DFT results

KNbO2 (potassium niobium oxide) in P63/mmc by HSE06 → magnetization M 0.0 μB/atom
MnFeAsTe in Pmm2 by r²SCAN+rVV10 → magnetization M 0.0 μB/atom